[GGA-PBE] zircon-type scandium orthoarsenate(110) slab, 7.2 Å thick layer: surface formation energy = 0.69 J/m^2
[LDA] CdO in F-43m, (110) surface, 5.4 Å film (remark: doubtful: it includes the strain energy of another functional's geometry): surface formation energy = 1.14 J/m^2; vs experiment: CdO (Fm-3m): mean surface energy 0.5 J/m² (rough surface enthalpy from heat of dissolution of powder, heat of solution calorimetry)
[GGA-PBEsol] LiAsSe2 in C2/m, (110) surface, 21.6 Å film (remark: doubtful: the cells may differ in a second way, such as a distortion that only some of them made, so their differences needn't come from the stated change): surface formation energy = 0.13 J/m^2
[PET-OMAD-S (machine-learned potential)] Si2CGe(11-20) slab in P3m1, 3.5 Å thick layer: surface formation energy = 0.60 J/m^2
[r²SCAN] Ge4Si3C(11-20) slab in P3m1, 9.4 Å thick layer: surface formation energy = 0.69 J/m^2
[GGA-PBE] InAlAsSb(11-20) slab in R3m, 8.8 Å thick layer: surface formation energy = 0.49 J/m^2
[GGA-PBE] In3NPAs in Imm2, (100) surface, 4.0 Å film (remark: doubtful: it includes the strain energy of another functional's geometry): surface formation energy = 0.45 J/m^2
[GGA-PBE] nickel monoboride (NiB) in Cmcm, (100) surface, 8.7 Å thick layer (remark: doubtful: it includes the strain energy of another functional's geometry): surface formation energy = 2.25 J/m^2
[LAK] SnGeTe2(010) slab in Cm, 6.4 Å thick layer (remark: doubtful: it includes the strain energy of another functional's geometry): surface formation energy = 0.23 J/m^2
[GGA-PBEsol] fluorite-type platinum dialuminide(111) slab, 10.2 Å thick layer: surface formation energy = 1.31 J/m^2
[rigid-ion Morse (force field)] theta-Al2O3 in C2/m, (001) surface, 21.9 Å film: surface formation energy = 2.47 J/m^2; vs experiment: Al2O3 (phase not stated): mean surface energy 0.905 J/m² (polycrystal)
[GGA-PBE] CdGa4As4Se(11-20) slab in R3m, 6.2 Å thick layer: surface formation energy = 0.51 J/m^2